First-principles data

[transition-state theory on r²SCAN+rVV10] (-111) facet of monoclinic HfO₂ bearing 2.3 terminal and 2.3 bridging hydroxyl (OH) groups per square nanometer, reaction HfCp(NMe2)3 → Hf(C5H5)(NMe2)2* + NMe2* (HfCp(NMe2)3 = (cyclopentadienyl)tris(dimethylamido)hafnium), surface cell area 1.31 nm², p = 10 Pa (remark: this method missed its lab check on sticking probabilities; with estimated vibrations): log10 of the attempt frequency for reaction from the adsorbed state in s⁻¹ at 250 °C = 13.2, log10(k/s⁻¹) from the adsorbed state at 250 °C = 8.7
[transition-state theory on r²SCAN+rVV10] bare Ru(0001) surface, reaction HfCl4 → HfCl3* + Cl* at a full inhibitor layer of CF3C2H4SH (bound by CF3C2H4SH → C3H4SF3* + ½ H2; 5.7 per nm²), less one molecule per cell,, surface cell area 1.57 nm², p = 10 Pa (remark: not checked against measurements; from a constrained structure, not a true saddle; the inhibitors move aside, over an unknown barrier; the reference layer relaxed to a lower form; the top may be a constrained point on the way into the layer; with estimated vibrations): log10 of the attempt frequency for reaction from the adsorbed state in s⁻¹ at 250 °C = 12.4, log10(k/s⁻¹) from the adsorbed state at 250 °C = 4.5
[transition-state theory on r²SCAN+rVV10] bare W(110) surface, reaction [C6H5N]H* + SiH(NMe2)3 → [C6H5N]SiH(NMe2)2* + HNMe2 (SiH(NMe2)3 = tris(dimethylamino)silane) at a full inhibitor layer of aniline (bound by aniline → C6H6N* + ½ H2; 2.7 per nm²), surface cell area 1.48 nm², p = 10 Pa (remark: not checked against measurements; with estimated vibrations): log10 of the attempt frequency for reaction from the adsorbed state in s⁻¹ at 250 °C = 10.3, log10(k/s⁻¹) from the adsorbed state at 250 °C = -9.0
[transition-state theory on r²SCAN+rVV10] disordered RuO2 layer on Ru(0001), with 3.8 OH per nm² (a model of ruthenium's native oxide), carrying the product of O-H* + MoOCl4 → O-MoOCl3* + HCl, reaction MoOCl3* + H2 → MoHCl3(OH)*, surface cell area 1.57 nm², p = 10 Pa (remark: not checked against measurements; one patch of a glass that a learned potential made; with estimated vibrations): log10 of the attempt frequency for reaction from the adsorbed state in s⁻¹ at 250 °C = 10.9, log10(k/s⁻¹) from the adsorbed state at 250 °C = 0.0
[transition-state theory on r²SCAN+rVV10] Si(100)-(2×1), with one NH2 and one H on each dimer, and every NH2 on the same side of the row, reaction Si-H* + MoOCl4 → Si-(MoOCl4·H)*, 1.18 nm² cell, gas at 10 Pa (remark: this method missed its lab check on sticking probabilities; an electron probably moves on adsorption; with estimated vibrations): log10 of the attempt frequency for reaction from the adsorbed state in s⁻¹ at 250 °C = 11.7, log10(k/s⁻¹) from the adsorbed state at 250 °C = 2.0
[transition-state theory on r²SCAN+rVV10] Mo(110), with half a layer of O in threefold hollows (2×1), reaction Hf(NMe2)4 → C8H23HfN4* + H* (by C-H scission, on the surface's metal atoms; Hf(NMe2)4 = tetrakis(dimethylamido)hafnium) at a full inhibitor layer of butanethiol (bound by BuSH → C4H9S* + ½ H2; 5.0 per nm²), 1.82 nm² cell, gas at 10 Pa (remark: not checked against measurements; a higher saddle may lie on the way; an unconfirmed saddle; its electronic state is in doubt; with estimated vibrations): log10 of the attempt frequency for reaction from the adsorbed state in s⁻¹ at 250 °C = 7.8, log10(k/s⁻¹) from the adsorbed state at 250 °C = -30.1
[transition-state theory on r²SCAN+rVV10] bare Rh(111), reaction SiMe3(NMe2) → SiMe3* + NMe2* (SiMe3(NMe2) = (dimethylamino)trimethylsilane), 0.99 nm² cell, gas at 10 Pa (remark: this method missed its lab check on sticking probabilities; from a constrained structure, not a true saddle; r2SCAN+rVV10's magnetism here may be an artefact; with estimated vibrations): log10 of the attempt frequency for reaction from the adsorbed state in s⁻¹ at 250 °C = 12.4, log10(k/s⁻¹) from the adsorbed state at 250 °C = 9.6
[transition-state theory on r²SCAN+rVV10] clean TiN(100), reaction GaMe3 → GaMe2* + Me* (GaMe3 = trimethylgallium) at a full inhibitor layer of aniline (bound by aniline → C6H6N* + ½ H2; 4.5 per nm²), surface cell area 1.78 nm², p = 10 Pa (remark: not checked against measurements; from a constrained structure, not a true saddle; with estimated vibrations): log10 of the attempt frequency for reaction from the adsorbed state in s⁻¹ at 250 °C = 10.6, log10(k/s⁻¹) from the adsorbed state at 250 °C = -9.3
[transition-state theory on r²SCAN+rVV10] bare Cu(111) surface, reaction [C8H17S]* + Ru(tmm)(CO)3 → [C8H17S]Ru(tmm)(CO)2* + CO (Ru(tmm)(CO)3 = tricarbonyl(trimethylenemethane)ruthenium) at a full inhibitor layer of 1-octanethiol (bound by OctSH → C8H17S* + ½ H2; 6.1 per nm²), less one molecule per cell,, surface cell area 1.48 nm², p = 10 Pa (remark: not checked against measurements; a structure isn't fully relaxed; from a constrained structure, not a true saddle; other bonds change too; with estimated vibrations): log10 of the attempt frequency for reaction from the adsorbed state in s⁻¹ at 250 °C = 12.6, log10(k/s⁻¹) from the adsorbed state at 250 °C = -18.1, log10 of the reactive uptake coefficient at 250 °C = -31.2
[transition-state theory on r²SCAN+rVV10] amorphous Si3N4 with 4.3 NH2 and 4.3 NH per nm², reaction Mo(CO)6 → Mo(CO)5* + CO at a full inhibitor layer of octylphosphonic acid (bound by OctPO3H2 + NH2* → PC8H18O3* + NH3; 4.3 per nm²), less one molecule per cell,, 1.16 nm² cell, gas at 10 Pa (remark: not checked against measurements; a structure isn't fully relaxed; from a constrained structure, not a true saddle; its edge-sharing tetrahedra may be unusually reactive; one patch of a glass that a learned potential made; the reference layer relaxed to a lower form; the slab has a lower form; with estimated vibrations): log10 of the attempt frequency for reaction from the adsorbed state in s⁻¹ at 250 °C = 12.2, log10(k/s⁻¹) from the adsorbed state at 250 °C = -42.7
[transition-state theory on r²SCAN+rVV10] a-SiO₂ slab with 4.1 surface OH per nm², reaction O-H* + Ru(tmm)(CO)3 → O-Ru(CO)3(tmm·H)* (Ru(tmm)(CO)3 = tricarbonyl(trimethylenemethane)ruthenium) at a full inhibitor layer of phenylphosphonic acid (bound by PhPO3H2 + OH* → PC6H6O3* + H2O; 3.4 per nm²), surface cell area 1.45 nm², p = 10 Pa (remark: not checked against measurements; a surface atom is drawn up, over an unknown barrier; from a constrained structure, not a true saddle; one patch of a glass that a learned potential made; the slab has a lower form; with estimated vibrations): log10 of the attempt frequency for reaction from the adsorbed state in s⁻¹ at 250 °C = 11.9, log10(k/s⁻¹) from the adsorbed state at 250 °C = -34.8
[transition-state theory on r²SCAN+rVV10] amorphous WO3 with 4.1 OH per nm² (a model of tungsten's native oxide), reaction O-[C6H11]* + HfCl4 → O-HfCl3* + [C6H11]Cl at a full inhibitor layer of 3-hexyne (bound by hexyne + H* → C6H11*; 2.7 per nm²), less one molecule per cell,, 1.46 nm² cell, gas at 10 Pa (remark: not checked against measurements; from a constrained structure, not a true saddle; its electronic state is in doubt; one patch of a glass that a learned potential made; other bonds change too; with estimated vibrations): log10 of the attempt frequency for reaction from the adsorbed state in s⁻¹ at 250 °C = 13.6, log10(k/s⁻¹) from the adsorbed state at 250 °C = -12.1
[transition-state theory on r²SCAN+rVV10] distorted cubic TaN(100), bare, reaction Hacac → C5H8O2* (in which its C bonds to the surface's N; Hacac = acetylacetone (enol)), surface cell area 1.54 nm², p = 10 Pa (remark: this method missed its lab check on sticking probabilities; a structure isn't fully relaxed; the ideal slab's distortion is peculiar to this cell; with estimated vibrations): log10 of the attempt frequency for reaction from the adsorbed state in s⁻¹ at 250 °C = 13.2, log10(k/s⁻¹) from the adsorbed state at 250 °C = -4.2
[transition-state theory on r²SCAN+rVV10] amorphous MoO3 with 4.1 OH per nm² (a model of molybdenum's native oxide), reaction [C5H4N]H* + Ru(EtCp)2 → [C5H4N]Ru(EtCp)* + EtCpH (Ru(EtCp)2 = bis(ethylcyclopentadienyl)ruthenium) at a full inhibitor layer of pyridine (bound by pyridine → C5H4N* + H*; 2.0 per nm²), less one molecule per cell,, 1.46 nm² cell, gas at 10 Pa (remark: not checked against measurements; a structure isn't fully relaxed; from a constrained structure, not a true saddle; one patch of a glass that a learned potential made; with estimated vibrations): log10 of the attempt frequency for reaction from the adsorbed state in s⁻¹ at 250 °C = 13.2, log10(k/s⁻¹) from the adsorbed state at 250 °C = -16.6
[transition-state theory on r²SCAN+rVV10] a-InGaZnO₄ slab with 6.9 surface OH per nm², reaction RuCp2 → Ru(C5H5)* + C5H5* (RuCp2 = bis(cyclopentadienyl)ruthenium), surface cell area 1.16 nm², p = 10 Pa (remark: this method missed its lab check on sticking probabilities; one patch of a glass that a learned potential made; other bonds change too; the saddle may be that of another motion; the slab has a lower form; with estimated vibrations): log10 of the attempt frequency for reaction from the adsorbed state in s⁻¹ at 250 °C = 11.9, log10(k/s⁻¹) from the adsorbed state at 250 °C = -11.3
[transition-state theory on r²SCAN+rVV10] (0001) surface of wurtzite CoO bearing 5.7 bridging OH groups per square nanometre, representing cobalt native oxide, reaction O-H* + Ru(tmm)(CO)3 → O-Ru(CO)3(tmm·H)* (Ru(tmm)(CO)3 = tricarbonyl(trimethylenemethane)ruthenium) at a full inhibitor layer of aniline (bound by aniline + OH* → C6H6N* + H2O; 3.6 per nm²), surface cell area 1.40 nm², p = 10 Pa (remark: not checked against measurements; an upper limit; from a constrained structure, not a true saddle; the true top may be higher; with estimated vibrations): log10 of the attempt frequency for reaction from the adsorbed state in s⁻¹ at 250 °C = 12.9, log10(k/s⁻¹) from the adsorbed state at 250 °C = -14.6